* orthorhombic LaFeO3 in Pnma: r2SCAN meta-GGA net spin moment 0.00 μB/atom [experiment: saturation moment per atom = 0.0088 μB (orthorhombic perovskite, single crystal, in a saturating field, weak ferromagnetic moment of canted antiferromagnet)]
* triclinic Zr7N8 in P-1, No. 2: r2SCAN, with independent particles optical constant k of the film at 365 nm 0.72, real part of the film's complex refractive index at 365 nm 2.32
* tetragonal BeGeP2 in I-42d, No. 122, carriers: holes: HSE06 with spin-orbit coupling where it matters, averaged at 300 K, over all directions HSE06 mean hole effective mass m_h* 0.44 m0
* monoclinic Cu2ZnGeTeS3 in Cm, No. 8: r2SCAN meta-GGA ΔE_f -0.44 eV per atom